Crystal & Symmetry & System & Theory & Remark & Result \\
\hline
the reaction AlHI2* → AlHI* + I* on Al/Sc-terminated Al3Sc(111) & - & - & rev-vdW-DF2 & - & Al-I bond length in the transition state (breaking bond) 3.00 angstrom; magnitude of the TS imaginary frequency with the slab atoms held fixed 23 1/cm; Q_ads^TS (Bader, net) -0.82 e; ΔZPE‡ (forward) -0.01 eV \\
gas-phase ion-pair formation e⁻ + RuCpEt(CO)2 → RuEt(CO)2⁺ + Cp⁻ + e⁻ & - & - & r2SCAN-D4//ωB97X-D3(BJ) & not checked against measurements & 0 K thermochemical threshold energy 9.01 eV \\
an isolated pair of neutral O and Sr atoms & - & lowest electronic state found & scalar-relativistic r2SCAN & - & gap from the lowest to the next electron configuration found with the atoms 0.6 Å apart 0.14 eV; gap from the lowest to the next electron configuration found with the atoms 0.7 Å apart 0.62 eV \\
D022 Al3V & - & TiAl3 prototype, tI8, grain-boundary-free, fully diffuse surfaces, orientationally averaged & PBEsol + a Boltzmann size-effect model & not checked against measurements; its bulk resistivity comes from a calculation that missed its lab check & ρ(295 K) of a square wire, w = h = 5 nm 187 uOhm cm; ρ(295 K) of a square wire, w = h = 10 nm 113 uOhm cm; ρ(295 K) of a square wire, w = h = 20 nm 73.9 uOhm cm; ρ(295 K) of a square wire, w = h = 50 nm 48.9 uOhm cm \\
Mo(110) with 3.6 I per nm² on its terrace & - & etch step *MoI2 + *I → MoI3(g) (the Mo is an adatom, and takes I from the terrace), 1.12 nm² cell & r2SCAN+rVV10 & not checked against measurements; the open-shell product is less sure & E_des(product) 6.79 eV \\
alpha-quartz SiO2 & - & N–P complex (N_O–P_Si), charge 0, atom: P with 1 N at 1.52 Å and 3 O at 1.57 to 1.58 Å, part of the defect & r2SCAN ΔSCF & such values missed their lab check, which had only other elements & P 2p binding energy minus that of phosphorus substituting for silicon in charge state +1 -2.72 eV; P 2p BE shift due to initial-state effects, relative to the P-on-Si defect at q = +1 -2.49 eV; final-state relaxation contribution to the P 2p BE shift (reference: P on the Si sublattice at charge +1) -0.23 eV \\
polar orthorhombic (Pca21) ZrO2 with Gd on 12.5% of the cation sites, Si on 6.25% of the cation sites and compensating vacancies on 3.12% of the O sites & - & stress-free, one quasi-random Zr26Gd4Si2O62 cell & r2SCAN+rVV10 & the polar phase is strongly distorted & orientationally averaged static dielectric constant, clamped cell 34.0; static dielectric tensor component ε11 at fixed strain, with 1 along the long axis a 22.5; ε22^S (static) 28.4; polar-axis (c) static dielectric constant, strain-clamped 51.0 \\
substrate-free HfO2 film with a thickness of 8 cation layers, cut parallel to the (110) plane of the polar Pca21 crystal & - & c as the polar axis, 1 O removed from each side per 36 Å² cell, 2 F added for every O removed & one-shot HSE06 on r2SCAN+rVV10 orbitals and geometries & this method missed its lab check; the k-mesh can miss a band edge & average bulk-referenced IP of the two surfaces 9.15 eV \\
non-crystalline In–Ga–Zn oxide with [In]:[Ga]:[Zn] = 1:1:2 & - & O atom (bonded to 1 In and 3 Zn at 1.96 to 2.12 Å), defect-free quenched configuration #5 & LAK on r2SCAN geometries & such values missed their lab check; a learned potential made the glass & nuclear quadrupole coupling constant C_Q of ¹⁷O 3.77 MHz \\
electron-attachment-induced CF3 loss from gas-phase Si(CF3)3 giving Si(CF3)2⁻ & - & - & PBE0-D3(BJ)//ωB97X-D3(BJ) & not checked against measurements & 0 K thermochemical threshold energy -0.09 eV \\
indium zinc oxide (amorphous, 1 In per 3 Zn) & - & O atom (bonded to 3 Zn; to 4 Zn without the defect; 1.49 Å from the defect) at interstitial H (charge -1; as a hydroxyl; nearest metals Zn at 2.3 Å, Zn at 2.3 Å, Zn at 2.4 Å, Zn at 2.5 Å and Zn at 2.7 Å) & r²SCAN & such values missed their lab check; a learned potential made the glass; it may ionize in a larger cell; metals trap two of the electrons, and in HSE06 such forms are almost never as stable as charge +1; includes a lasting rearrangement of the glass & nuclear quadrupole coupling constant C_Q of ¹⁷O 3.23 MHz; EFG tensor asymmetry 0.32 \\
bare Si(100), with buckled dimers (p(2×2)) & - & surface Si atom (bonded to 3 Si, and to Cl of the adsorbate; 0.3 Å below the adsorbate-free surface's top heavy atom; one of 2 alike) beside reacted ZrCl4 (split into Cl2Zr (on Si) and 2 × Cl (on Si)), coverage 0.85 per nm² & PBEsol ΔSCF on r2SCAN+rVV10 geometries & its lab check passed, but had no case like this; other products may be lower & Si 2p3/2 binding energy (referenced to the vacuum level of the adsorbate-free surface, calibrated to one measured line) 105.10 eV; Si 2p3/2 BE shift from the substrate signal 0.76 eV \\
β-Ga2O3 (C2/m) with Zr on 4.17% of the Ga sites (1.6×10²¹ cm⁻³) & - & periodic array of neutral dopants, site beside 6 O, at the undoped r2SCAN lattice, site symmetry m, no spin-orbit coupling & TASK on r2SCAN geometries & not checked against measurements & Fermi level position above the CBM (pristine host, same electron density, compensating jellium) 1.288 eV \\
monoclinic (P21/c) ZrO2 with Nd on 6.25% of the cation sites and compensating vacancies on 1.56% of the O sites & - & clamped to the polar phase's (001) plane at +2% biaxial strain, in its own lowest orientation, one quasi-random Zr30Nd2O63 cell & r2SCAN+rVV10 & not checked against measurements & smallest of the three pseudocubic lattice parameters 5.182 angstrom; intermediate pseudocubic lattice constant 5.185 angstrom; max(apc, bpc, cpc) 5.401 angstrom \\
non-crystalline In–Ga–Zn oxide with [In]:[Ga]:[Zn] = 2:2:1 & - & Zn atom (bonded to 4 O; 2.58 Å from the defect) at interstitial H (charge +1; as a hydroxyl; nearest metals Ga at 2.4 Å, Zn at 2.6 Å, In at 2.7 Å, Ga at 2.8 Å and In at 2.9 Å) & r²SCAN & not checked against measurements; a learned potential made the glass; without the cell's charged background, about 0.2 eV higher per unit of positive charge; with the core hole its sign may differ & initial-state Zn 1s core-level shift (CLS) from the mean Zn binding energy in the defect-free film 0.23 eV; Zn 1s binding energy shift in the initial-state approximation, relative to the same atom without the defect 0.48 eV \\
hydrogen-occupied oxygen vacancy (one H) in a-In-Ga-Zn-O, metal atomic ratio In:Ga:Zn = 4:1:1 & - & - & DD-PBE0 & a learned potential made the glass; not checked against measurements; leaves out sites that trap nothing; some of its traps are shallow in r2SCAN, and may ionise in a larger cell & spread (1σ) of the +1/-1 defect transition level over sites 0.29 eV; standard deviation of the (+1/-1) charge transition level over sites, after any downhill hop in each charge state 0.32 eV \\
RuAl & Pm-3m & [100] tensile test at a constant confining pressure of 8 GPa, other stresses relaxed, stress and strain measured from the hydrostatically compressed state & r²SCAN & - & strain enthalpy at 15% tensile strain 181.5 meV per atom; strain enthalpy at 16.3% tensile strain 209.9 meV per atom; strain enthalpy at 17.5% tensile strain 234.5 meV per atom; strain enthalpy at 18.1% tensile strain 247.1 meV per atom; strain enthalpy at 18.8% tensile strain 259.4 meV per atom; strain enthalpy at 20% tensile strain 282.6 meV per atom \\
adsorbed cyclo[CH2CH2CH2CH2CH2CH2CH2CH] on the Si-terminated IrSi(011) surface (axes b < a < c) & - & - & r2SCAN+rVV10//rev-vdW-DF2 & the same calculation in rev-vdW-DF2 missed its lab check & reaction energy of formation from gaseous CH4 and gaseous H2 5.36 eV \\
the gas-phase dissociative electron attachment e⁻ + AuMe(CO) → Au(CO) + CH3⁻ & - & - & r2SCAN-D4//ωB97X-D3(BJ) & not checked against measurements & 0 K thermochemical threshold energy 3.43 eV \\
Ti substituting for Mo adjacent to V_Se in free-standing monolayer 2H-MoSe2 & - & - & HSE & not checked against measurements & formation energy when neutral (from hcp Ti, bcc Mo and solid Se) 2.17 eV \\
near-interface oxygen vacancy in a-HfO2/a-InGaZn4O7 & - & 2.9 Å into the amorphous InGaZn4O7 from interface 2, total charge 0, reaction: the O vacancy + H2 → 2 H on its cations & HSE06 + transition-state theory with a kT/h prefactor & one path at one site in one model; not checked against measurements & log10(k_rev/s⁻¹) with zero-point energy correction at 125 °C -5.6; log10(k_rev/s⁻¹) with zero-point energy correction at 400 °C 2.2 \\
the Ni vacancy on Si-terminated fluorite NiSi2(311) & - & ideal cut, lowest-energy termination & PBEsol + transition-state theory with r2SCAN vibrations & the same calculation in r2SCAN missed its lab check on pure metals' adatoms; its lowest form is Si vacancy plus Si on Ni's site; a lower path may exist; a lower form of the defect may exist; may depend on the cell's size; this ideal face wouldn't be stable in equilibrium & log10 of the single-defect diffusivity in the [0-11] direction in cm² s⁻¹ at 300 °C -16.8 \\
molybdenum replacing one silicon atom in the topmost atomic plane of the nickel/silicon-terminated (111) surface of NiSi & - & b < a < c setting & rev-vdW-DF2 & run without spin, though it may be magnetic; a whole plane shifted sideways, so it may depend on the slab's size; metastable, as a structure with a displaced host atom lies lower & perpendicular height of molybdenum measured from the outermost atoms of the clean surface -0.15 angstrom; Mo offset from the lattice site 0.60 angstrom; Mo–Ni nearest-neighbour distance 2.37 angstrom; Mo–Si nearest-neighbour distance 2.50 angstrom; Bader charge on Mo 0.45 e; maximum host-atom displacement 1.00 angstrom \\
ScOs3B4 & Cmcm & r2SCAN structure, axes a < c < b & r2SCAN + spin-orbit coupling & - & mean Fermi velocity vF 4.11 ×10⁵ m/s \\